compound  case  theory  remark  result
amorphous Si$_{2}$N$_{2}$O functionalized with NH$_{2}$ at 1.7/nm², OH at 3.4/nm² and NH at 3.4/nm²  reaction O-H* + Hf(NMe2)4 → O-Hf(NMe2)3* + HNMe2 (Hf(NMe2)4 = tetrakis(dimethylamido)hafnium) at a full inhibitor layer of (dimethylamino)trimethylsilane (bound by SiMe3(NMe2) + H* → SiC3H9* + C2H7N; 2.5 per nm²), less one molecule per cell,, lateral cell area: 1.18 nm²  ωB97M-V//r²SCAN+rVV10  not checked against measurements; its edge-sharing tetrahedra may be unusually reactive; one patch of a glass that a learned potential made; the slab has a lower form  energy of the transition state with respect to the separated reactants -0.45 eV; reaction barrier from the adsorbed state 0.49 eV; shift of the transition-state energy by the inhibitor, inhibited less uninhibited surface, each at its best site 1.25 eV; E(adsorbed products) − E(separated reactants) -1.73 eV; overall reaction energy, separated reactants to separated products -0.89 eV
pristine W(110)  tetrakis(ethylmethylamido)hafnium adsorbed on a full inhibitor layer of aniline (bound by aniline → C6H6N* + ½ H2; 2.7 per nm²), lateral cell area: 1.48 nm²  r²SCAN+rVV10  -  minimum distance between hydrogen atoms of the molecule and hydrogen atoms of the inhibitors 2.15 angstrom; elevation of the precursor's Hf above the highest non-hydrogen atom of the undisturbed layer 2.1 angstrom; total Bader charge of the adsorbed molecule -0.01 e
a-HfO$_{2}$ slab with 6.7 surface OH per nm²  reaction [C6H6N]* + Hf(OiPr)4 → OiPr* + [C6H6N]Hf(OiPr)3 (Hf(OiPr)4 = tetraisopropoxohafnium) at a full inhibitor layer of aniline (bound by aniline + OH* → C6H6N* + H2O; 4.2 per nm²), 1.19 nm² supercell, gas pressure 10 Pa  transition-state theory on r²SCAN+rVV10  not checked against measurements; crowded by its periodic images; from a constrained structure, not a true saddle; one patch of a glass that a learned potential made; with estimated vibrations  Arrhenius activation energy referenced to the adsorbed state at 250 °C 1.56 eV; log10 of the prefactor of the reaction from the adsorbed state in s⁻¹ at 250 °C 10.9; common logarithm of the forward reaction rate coefficient (per second, from the adsorbed state) at 250 °C -4.2
clean TiN(100)  reaction [C3H3N2]* + Ru(tmm)(CO)3 → [C3H3N2]Ru(tmm)(CO)2* + CO (Ru(tmm)(CO)3 = tricarbonyl(trimethylenemethane)ruthenium) at a full inhibitor layer of imidazole (bound by imidazole → C3H3N2* + ½ H2; 3.9 per nm²), 1.78 nm² supercell, gas pressure 10 Pa  transition-state theory on rev-vdW-DF2//r²SCAN+rVV10  not checked against measurements; a higher saddle may lie on the way; from a constrained structure, not a true saddle; its electronic state is in doubt; other bonds change too; the top may be a constrained point on the way into the layer; with estimated vibrations  log10(k$_{rev}$/s⁻¹) at 250 °C 5.6; log10 γ (γ = reaction probability per collision) at 250 °C -15.6
amorphous WO3 with 4.1 OH per nm² (a model of tungsten's native oxide), carrying the product of O-H* + Ru(EtCp)(dmpd) → O-Ru(EtCp)* + Hdmpd  reaction Ru(EtCp)* + H2 → RuH* + EtCpH, lateral cell area: 1.46 nm²  optB88-vdW//r²SCAN+rVV10  not checked against measurements; one patch of a glass that a learned potential made; the precursor's own reaction is doubtful  E(adsorbed products) − E(separated reactants) 0.08 eV; overall reaction energy, separated reactants to separated products (annealed surface) 2.60 eV
amorphous Si3N4 with 4.3 NH2 and 4.3 NH per nm²  reaction N-H* + Cu(hfac)2 → N-Cu(hfac)* + Hhfac (Cu(hfac)2 = bis(hexafluoroacetylacetonato)copper), 2.33 nm² cell  HSE06-D3(BJ)//r²SCAN+rVV10  r2SCAN+rVV10 missed its lab check on barriers; an unconfirmed saddle; its edge-sharing tetrahedra may be unusually reactive; one patch of a glass that a learned potential made; the saddle may be that of another motion; the slab has a lower form  energy of the transition state with respect to the separated reactants -0.16 eV
OH-terminated disordered RuO$_{2}$ layer on Ru(0001) at 3.8 OH/nm², modelling native ruthenium oxide  MoO2Br2 adsorbed, lateral cell area: 1.57 nm²  r²SCAN+rVV10  not checked against measurements; includes a change of the surface's moments; one patch of a glass that a learned potential made; the adsorbed molecule has a nearly broken bond  energy of molecular adsorption, with negative values meaning bound -2.44 eV
a-SiO$_{2}$ slab with 4.1 surface OH per nm²  reaction O-H* + Ru(EtCp)2 → O-Ru(EtCp)* + EtCpH (Ru(EtCp)2 = bis(ethylcyclopentadienyl)ruthenium) at a full inhibitor layer of acetic acid (bound by AcOH + OH* → C2H3O2* + H2O; 3.4 per nm²), less one molecule per cell,, 1.45 nm² supercell, gas pressure 10 Pa  transition-state theory on ωB97M-V//r²SCAN+rVV10  not checked against measurements; one patch of a glass that a learned potential made; the slab has a lower form; with estimated vibrations  log10 of the first-order rate constant for desorption of the gaseous product in s⁻¹ at 250 °C 9.6
a-Al$_{2}$O$_{3}$ slab with 7.2 surface OH per nm²  reaction O-H* + RuO4 → O-RuO3(OH)*, lateral cell area: 1.11 nm²  optB88-vdW//r²SCAN+rVV10  r2SCAN+rVV10 missed its lab check on barriers; one patch of a glass that a learned potential made; the slab has a lower form  energy of the transition state with respect to the separated reactants 0.59 eV
unpassivated (010)-oriented NiSi (Pnma axes, with b the smallest lattice constant)  reaction MoO2Cl2 → MoO2Cl* + Cl* at a full inhibitor layer of butanethiol (bound by BuSH → C4H9S* + H*; 4.4 per nm²), less one molecule per cell,, lateral cell area: 1.13 nm²  rev-vdW-DF2//r²SCAN+rVV10  not checked against measurements; the reference layer relaxed to a lower form; the slab has a lower form  E(adsorbed products) − E(separated reactants) -2.26 eV
bare Mo(110)  reaction CoCp(CO)2 → Co(C5H5)(CO)* + CO* (CoCp(CO)2 = dicarbonyl(cyclopentadienyl)cobalt), 1.12 nm² cell, gas at 10 Pa  transition-state theory on r²SCAN+rVV10  this method missed its lab check on sticking probabilities; a structure isn't fully relaxed; the adsorbed molecule has a nearly broken bond; the product can fall back, so it assumes a further step that takes 1 s  log10(r$_{net}$ / s⁻¹) per site at 150 °C, competing reactions neglected 0.6; log10(r$_{net}$ / s⁻¹) per site at 250 °C, competing reactions neglected 0.6; log10(r$_{net}$ / s⁻¹) per site at 350 °C, competing reactions neglected 0.7; log10(r$_{net}$ / s⁻¹) per site at 450 °C, competing reactions neglected 0.7
pristine Cu(111)  reaction [C4H9S]* + TiBr4 → Br* + [C4H9S]TiBr3 at a full inhibitor layer of butanethiol (bound by BuSH → C4H9S* + ½ H2; 6.1 per nm²), less one molecule per cell,, 1.48 nm² supercell, gas pressure 10 Pa  transition-state theory on optB88-vdW//r²SCAN+rVV10  not checked against measurements; from a constrained structure, not a true saddle; the top may be a constrained point on the way into the layer; with estimated vibrations  log10(r$_{net}$ / s⁻¹) per site at 250 °C, competing reactions neglected -5.3; log10(r$_{net}$ / s⁻¹) per site at 400 °C, competing reactions neglected -4.1; log10(r$_{net}$ / s⁻¹) per site at 550 °C, competing reactions neglected -3.4
amorphous MoO$_{3}$ with 4.1 OH/nm² (model of the native oxide on Mo)  reaction Ru(EtCp)2 → C14H17Ru* + H* (by C-H scission; Ru(EtCp)2 = bis(ethylcyclopentadienyl)ruthenium) at a full inhibitor layer of aniline (bound by aniline + OH* → C6H6N* + H2O; 2.7 per nm²), less one molecule per cell,, 1.46 nm² supercell, gas pressure 10 Pa  transition-state theory on r²SCAN+rVV10  not checked against measurements; a structure isn't fully relaxed; from a constrained structure, not a true saddle; one patch of a glass that a learned potential made; the product can fall back, so it assumes a further step that takes 1 s; with estimated vibrations  log10(r$_{net}$ / s⁻¹) per site at 150 °C, competing reactions neglected -11.0; log10(r$_{net}$ / s⁻¹) per site at 250 °C, competing reactions neglected -11.6; log10(r$_{net}$ / s⁻¹) per site at 350 °C, competing reactions neglected -11.9
pristine Ru(0001)  reaction [C8H19O3P]* + Ru(tmm)(CO)3 → [C8H19O3P]Ru(tmm)(CO)2* + CO (Ru(tmm)(CO)3 = tricarbonyl(trimethylenemethane)ruthenium) at a full inhibitor layer of octylphosphonic acid (bound by OctPO3H2 → PC8H18O3* + ½ H2; 5.7 per nm²), 1.57 nm² supercell, gas pressure 10 Pa  transition-state theory on rev-vdW-DF2//r²SCAN+rVV10  not checked against measurements; a structure isn't fully relaxed; an inhibitor lifts off the surface, over an unknown barrier; from a constrained structure, not a true saddle; the final products' energy is unknown; with estimated vibrations  log10(r$_{net}$ / s⁻¹) per site at 150 °C, competing reactions neglected -40.7; log10(r$_{net}$ / s⁻¹) per site at 250 °C, competing reactions neglected -33.1; log10(r$_{net}$ / s⁻¹) per site at 350 °C, competing reactions neglected -28.0
a-Ta$_{2}$O$_{5}$ slab with 4.7 surface OH per nm²  reaction O-H* + MoCp2H2 → O-MoH(C5H5)2* + H2 (MoCp2H2 = bis(cyclopentadienyl)dihydridomolybdenum), 1.27 nm² supercell, gas pressure 10 Pa  transition-state theory on HSE06-D3(BJ)//r²SCAN+rVV10  not checked against measurements; a structure isn't fully relaxed; one patch of a glass that a learned potential made; the slab has a lower form  Arrhenius activation energy for desorption of the gaseous product at 250 °C 0.00 eV; log10 of the first-order rate constant for desorption of the gaseous product in s⁻¹ at 250 °C 12.6
native cobalt oxide, modelled as wurtzite CoO(0001) with 5.7 bridging OH/nm²  MoO2Cl2 adsorbed on a full inhibitor layer of acetylacetone (enol) (bound by Hacac + OH* → C5H7O2* + H2O; 2.8 per nm²), lateral cell area: 1.40 nm²  transition-state theory on optB88-vdW//r²SCAN+rVV10  not checked against measurements; this method nearly closes the oxide's gap; with estimated vibrations  Arrhenius parameter E$_{a}$ of molecular desorption at 400 °C 2.46 eV; log10[k$_{des}$,mol (s⁻¹)] at 250 °C -6.0; log10[k$_{des}$,mol (s⁻¹)] at 400 °C -0.7; log10[k$_{des}$,mol (s⁻¹)] at 550 °C 2.6
pristine Co(0001)  reaction Ru(cymene)(chd) → Ru(cymene)* + chd* (Ru(cymene)(chd) = (1,3-cyclohexadiene)(p-cymene)ruthenium), lateral cell area: 1.47 nm²  r²SCAN+rVV10  this method missed its lab check on barriers; a lower, reacted state exists  reaction barrier from the adsorbed state 1.06 eV
bare Cu(111) versus GaN(0001), with OH on three in four of the top Ga atoms and H2O on the rest  initial uptake of HfCl4 with no inhibitor, precursor at 10 Pa  transition-state theory on rev-vdW-DF2//r²SCAN+rVV10 (no better than guessing on published processes)  this method missed its lab check on sticking probabilities; first steps on ideal surfaces, not a film's selectivity; the limits are for a further step that takes 1 s or no time; the slab has a lower form; this approach missed its lab check on selectivity; uptake on GaN may be too high  lower estimate of log10 of the relative uptake rate, Cu(111) vs. GaN, at T = 150 °C -8.8; lower estimate of log10 of the relative uptake rate, Cu(111) vs. GaN, at T = 250 °C -10.2; lower estimate of log10 of the relative uptake rate, Cu(111) vs. GaN, at T = 350 °C -11.1; upper limit of the log10 uptake-rate ratio Cu(111)/GaN at 150 °C 0.0; upper limit of the log10 uptake-rate ratio Cu(111)/GaN at 250 °C 0.0; upper limit of the log10 uptake-rate ratio Cu(111)/GaN at 350 °C -0.1
bare Cu(111) versus β-Si$_{3}$N$_{4}$(0001) with 6.0 OH and 6.0 NH per nm²  initial uptake of (cyclopentadienyl)trimethoxohafnium with no inhibitor, under 10 Pa of precursor  transition-state theory on optB88-vdW//r²SCAN+rVV10 (no better than guessing on published processes)  r2SCAN+rVV10 missed its lab check on sticking probabilities; first steps on ideal surfaces, not a film's selectivity; the limits are for a further step that takes 1 s or no time; the slab has a lower form; this approach missed its lab check on selectivity  lower limit of lg of the ratio of uptake rates, Cu(111) over hydroxylated Si$_{3}$N$_{4}$, at 150 °C -5.4; lower limit of lg of the ratio of uptake rates, Cu(111) over hydroxylated Si$_{3}$N$_{4}$, at 350 °C -6.8
bare Cu(111) compared with bare amorphous Al$_{2}$O$_{3}$  initial uptake of tetrakis(tert-butoxo)hafnium with no inhibitor, under 10 Pa of precursor  transition-state theory on rev-vdW-DF2//r²SCAN+rVV10 (no better than guessing on published processes)  this method missed its lab check on sticking probabilities; first steps on ideal surfaces, not a film's selectivity; one patch of a glass that a learned potential made; this approach missed its lab check on selectivity; uptake on bare Al2O3 may be too high  log10 relative uptake rate of Cu(111) with respect to the bare surface of Al$_{2}$O$_{3}$ at 150 °C -5.1
hydroxylated (-111) surface of monoclinic ZrO$_{2}$, with 4.5 bridging OH groups per nm²  reaction O-[C3H9Si]* + HfCl4 → O-HfCl3* + [C3H9Si]Cl at a full inhibitor layer of (dimethylamino)trimethylsilane (bound by SiMe3(NMe2) + H* → SiC3H9* + C2H7N; 3.0 per nm²), 1.33 nm² supercell, gas pressure 10 Pa  transition-state theory on r²SCAN+rVV10  not checked against measurements; from a constrained structure, not a true saddle; the top may be a constrained point on the way into the layer; with estimated vibrations  Arrhenius activation energy referenced to the adsorbed state at 250 °C 0.81 eV; log10 of the prefactor of the reaction from the adsorbed state in s⁻¹ at 250 °C 10.6; common logarithm of the forward reaction rate coefficient (per second, from the adsorbed state) at 250 °C 2.8; log10 γ (γ = reaction probability per collision) at 250 °C -11.5
hydroxylated hexagonal La2O3(0001), with 10.0 OH per nm²  MoOCl4 adsorbed, 1.20 nm² cell  r²SCAN+rVV10  not checked against measurements; includes a surface proton's move; the adsorbed molecule has a nearly broken bond; the slab has a lower form; the surface has many forms, and lower ones may exist  energy of molecular adsorption, with negative values meaning bound -3.40 eV
clean NiAl(110)  reaction [C4H9S]* + MoO2Cl2 → Cl* + [C4H9S]MoO2Cl at a full inhibitor layer of butanethiol (bound by BuSH → C4H9S* + ½ H2; 6.5 per nm²), less one molecule per cell,, 0.92 nm² supercell, gas pressure 10 Pa  transition-state theory on optB88-vdW//r²SCAN+rVV10  not checked against measurements; from a constrained structure, not a true saddle; the adsorbed precursor is ionized, so this holds only at about one per cell; the products lie above the transition state; the reference layer relaxed to a lower form; the top may be a constrained point on the way into the layer; with estimated vibrations  log10(r$_{net}$ / s⁻¹) per site at 250 °C, competing reactions neglected 4.1; log10(r$_{net}$ / s⁻¹) per site at 400 °C, competing reactions neglected 4.1; log10(r$_{net}$ / s⁻¹) per site at 550 °C, competing reactions neglected 3.7
Cu2O(100) with 5.6 bridging OH per nm² (a model of copper's native oxide)  reaction Si(nPr)(OMe)3 → Si(nPr)(OMe)2* + OMe* (with one of the surface's OH pulled off it and onto the Si in the product's settled form, so that the unit has no bond to the surface; Si(nPr)(OMe)3 = trimethoxy(propyl)silane), 1.43 nm² cell  r²SCAN+rVV10  not checked against measurements; a product has no bond to the surface, and might desorb  reaction energy to the adsorbed products relative to the separated reactants (annealed surface) -1.23 eV
bare Mo(110) versus dried amorphous SiO2, with strained, exposed Si and 1.4 free OH per nm²  initial uptake of bis(ethylbenzene)molybdenum with no inhibitor, under 10 Pa of precursor  transition-state theory on optB88-vdW//r²SCAN+rVV10 (no better than guessing on published processes)  r2SCAN+rVV10 missed its lab check on sticking probabilities; first steps on ideal surfaces, not a film's selectivity; one patch of a glass that a learned potential made; the slab has a lower form; this approach missed its lab check on selectivity; uptake on Mo(110) may be too high; uptake on dried SiO2 may be too low  log10 of the uptake rate on Mo(110) over that on dried SiO2 (150 °C) 3.3; log10 of the uptake rate on Mo(110) over that on dried SiO2 (250 °C) 3.7; log10 of the uptake rate on Mo(110) over that on dried SiO2 (350 °C) 3.9
θ-TaN(0001), with a full layer of NH in the places of the next N  reaction N-H* + MoO2Cl2 → N-MoO2Cl* + HCl, lateral cell area: 0.89 nm²  RPBE//r²SCAN+rVV10  r2SCAN+rVV10 missed its lab check on barriers; its electronic state is in doubt  energy of the transition state with respect to the separated reactants 1.77 eV
AlN(0001), with NH2 on three in four of the top Al atoms and NH3 on the rest, carrying the product of N-H* + Ru(EtCp)(dmpd) → N-Ru(EtCp)* + Hdmpd  reaction Ru(EtCp)* + H2 → RuH* + EtCpH, 1.00 nm² supercell, gas pressure 10 Pa  transition-state theory on HSE06-D3(BJ)//r²SCAN+rVV10  not checked against measurements; a lower path may exist; a structure isn't fully relaxed; the polar slab has an unscreened field; the precursor's own reaction is doubtful; the saddle covers only part of the step; the saddle may be that of another motion  Arrhenius activation energy referenced to the adsorbed state at 250 °C 2.10 eV; common logarithm of the forward reaction rate coefficient (per second, from the adsorbed state) at 250 °C -8.4; log10(k$_{rev}$/s⁻¹) at 250 °C 5.6; log10 of the forward rate per site in s⁻¹ at 250 °C, ignoring the reverse reaction -14.7
adsorbate-free Ru(0001) against non-crystalline Si$_{3}$N$_{4}$ with 4.3 NH$_{2}$ and 4.3 NH per square nanometre  initial uptake of tris(acetylacetonato)rhodium with no inhibitor, under 10 Pa of precursor  transition-state theory on rev-vdW-DF2//r²SCAN+rVV10 (no better than guessing on published processes)  this method missed its lab check on sticking probabilities; first steps on ideal surfaces, not a film's selectivity; one patch of a glass that a learned potential made; the slab has a lower form; this approach missed its lab check on selectivity; uptake on Ru(0001) may be too high; uptake on Si3N4 may be too low  log10 of the uptake rate ratio of Ru(0001) to Si$_{3}$N$_{4}$ at 150 °C 15.8; log10 of the uptake rate ratio of Ru(0001) to Si$_{3}$N$_{4}$ at 250 °C 14.1; log10 of the uptake rate ratio of Ru(0001) to Si$_{3}$N$_{4}$ at 350 °C 13.0